Computed values

r2SCAN meta-GGA predicts that an O vacancy near the interface of amorphous SiO2 on amorphous InGaZnO4 (5.6 Å into the amorphous SiO2 from interface 2, at a site bonded to 2 Si) (remark: one site in one model; shallow levels aren't counted) has a stable charge with the Fermi level at the VBM of amorphous InGaZnO4 of 2 e and a stable charge with the Fermi level at the CBM of amorphous InGaZnO4 of 0.00 e.

HISS gives a near-interface O vacancy with 2 N substituted for 2 O beside it, for amorphous Al₂O₃ on amorphous InGaZnO₄ (6.4 Å from interface 1 on the amorphous InGaZnO₄ side) (remark: one site in one model; shallow levels aren't counted; includes a wider rearrangement of the stack) a stable charge with the Fermi level at the VBM of amorphous InGaZnO4 of 4 e and a stable charge with the Fermi level at the CBM of amorphous InGaZnO4 of 0.00 e.